r2SCAN+rVV10 gives the band of the antisymmetric Si-N stretch of N bonded to Hf and two Si (one mode per cell) at the reacting site before the step N-HfCl3* + NH3 → N-HfCl2(NH2)* + HCl (earlier: HfCl4 binds at N-H and loses Cl as HCl) on β-Si3N4(0001) with 6.0 NH2 and 6.0 NH per nm² (1.5 nm² cell) (remark: not checked against measurements) an IR intensity per cell with the field normal to the surface of 60 km/mol.
r2SCAN+rVV10//rev-vdW-DF2 predicts that an adlayer of OH on Mo(321) (1.11 nm² cell) (remark: at best metastable in rev-vdW-DF2) has an E_f per adsorbate at 16.2 nm⁻² (average, referenced to H2O(g) and H2(g)) of -1.41 eV.
scalar-relativistic LDA gives an isolated pair of neutral Al and S atoms (lowest electronic state found, classical scattering by the repulsive part of the potential, by centre-of-mass energy) (remark: not checked against measurements) a MTCS at 100 eV of 2.82 Å², a MTCS at 300 eV of 1.49 Å², a MTCS at 1000 eV of 0.692 Å² and a MTCS at 3000 eV of 0.279 Å².
LAK on r2SCAN geometries gives a Zn atom (bonded to 5 O at 2.04 to 2.20 Å) in InGaZnO4 with an amorphous structure (quenched, defect-free, sample ID 5) (remark: such values missed their lab check; a learned potential made the glass) a ⁶⁷Zn C_Q of 11.4 MHz.
LC-ωPBE-D3(BJ)/SMD//B3LYP-D4 gives the Si-N cleavage reaction in silicon nitride wet etching by aqueous H2PO4⁻ (model cluster Si(NH2)2(OH)-NHSiH3) (3 extra explicit H2O, [etchant] = 1 M, associative pathway) (remark: this method missed its lab check; ωB97M-V's Si-N barriers are far below those from measured etch rates) an activation free energy at 25 °C (largest rise from the reactants or any earlier minimum) of 40.4 kJ mol⁻¹ and a base-10 logarithm of the per-bond Eyring rate in s⁻¹ at 25 °C and an etchant concentration of 1 mol L⁻¹ of 5.7.
PBE0-D3(BJ)//ωB97X-D3(BJ) gives O atom loss on electron ionization of gaseous Co(O)H2 leaving a rearranged CoH2⁺ cation and 2 free electrons (remark: not checked against measurements; the double hybrid and the other functionals disagree; a species has a lower, rearranged form; the neutral has a lower form) a minimum energy thermochemically required for the reaction at 0 K of 10.18 eV.
ωB97M-V//PBE0-D3(BJ) predicts that gaseous OsO2 has a ground-state spin multiplicity (2S+1) of 3.
r2SCAN meta-GGA gives chlorine trapped by the nickel vacancy in NiSi (nickel monosilicide) (Pnma) (5 Ni and 1 Si around Cl, with one Si hop giving V_Si + Si_Ni) a Bader charge on Cl of -0.58 e and a Cl Bader volume of 15.6 Å³.
rev-vdW-DF2 gives the reaction SiN(CH3)2* → N(CH3)2* + Si* on Si-terminated TiSi(210) (axes b < c < a) (remark: this method missed its lab check) an Ea from the adsorbed reactant of 0.83 eV.
r2SCAN+rVV10 predicts that SiMe3(NHSiMe3) adsorbed on amorphous SiO2 with 4.1 Si-CH3 per nm² (adsorbed as the whole molecule, 0.69 per square nanometre) (remark: not checked against measurements; one small patch, and a learned potential made the glass) has an E_slab+ads − E_slab − E_ads,free of -0.62 eV.
PBEsol ΔSCF on r2SCAN+rVV10 geometries predicts that an F atom (in a molecule with no bond to the surface; bonded to S; F-S 1.55 Å; one of 2 alike) of intact adsorbed SF4 on amorphous Al2O3 with 7.2 OH per nm² (coverage 0.90 per nm²) (remark: not checked against measurements; one small patch, and a learned potential made the glass; the surface is metastable, as it has a lower form; partly dissociated, with a bond stretched by over 18%; at best metastable, as a reacted form is lower; less sure, as electrons probably drifted into a level that the hole pulls down) has a ΔBE(F 1s) vs. F bonded to S at 1.56 Å in SF4(g) of -0.59 eV.
RPBE//r2SCAN+rVV10 gives the reaction SiH3* + H* → SiH2* + H2(g) (elimination from an adsorbed fragment; the group's H leaves with the other site's H) at an atom of a step's edge and the lower terrace's nearest (Si-SiH3 and C-H) on otherwise H-terminated 4H-SiC(000-1) with bilayer steps (2.62 nm² supercell) (remark: not checked against measurements) a ΔE‡ of 3.11 eV and a reverse reaction barrier relative to the adsorbed product state of 2.37 eV.